We ran optB88-vdW//rev-vdW-DF2 on the reaction Ir(acac)3* → Ir(acac)2* + acac* on Ir(111) precovered with 3.1 C2H5 per nm² (1.61 nm² cell, acac: acetylacetonate) (remark: the same calculation in rev-vdW-DF2 missed its lab check on clean surfaces' barriers; any barrier to entering the layer is left out; DFT didn't follow the whole path) and found that its energy of the transition state relative to the gas-phase reactant is 0.00 eV. We ran optB88-vdW//rev-vdW-DF2 on the reaction Ru(Me-amd)2(CO)2* → Ru(CH3NC(CH3)NCH2)(Me-amd)(CO)2* + H* on Ru(0001) precovered with 12.6 Si per nm² (1.59 nm² cell, Me-amd: N,N'-dimethylacetamidinate) (remark: the same calculation in rev-vdW-DF2 missed its lab check on clean surfaces' barriers; the layer has a lower arrangement that the search missed; the surface itself rearranges; the search may have missed a lower arrangement of the layer) and found that its energy of the transition state relative to the gas-phase reactant is -0.53 eV. When the reaction MoO2(acac)2* → MoO2(acac)* + acac* on Mo(110) precovered with 1.1 acac per nm² (1.75 nm² cell, acac: acetylacetonate) is calculated with rev-vdW-DF2 (remark: this method missed its lab check on clean surfaces' barriers; the barrier may be far too high, as the path may not begin at the reactant's lowest pose; the search may have missed a lower arrangement of the layer), the energy of the transition state relative to the gas-phase reactant is -5.69 eV. We ran RPBE//rev-vdW-DF2 on the reaction Rh(acac)(cod)* → Rh(CH3C(O)CHC(CH2)O)(cod)* + H* on Rh(211) precovered with 11.2 H per nm² (1.78 nm² cell, acac: acetylacetonate, cod: 1,5-cyclooctadiene) (remark: any barrier to entering the layer is left out) and found that its energy of the transition state relative to the gas-phase reactant is 1.62 eV.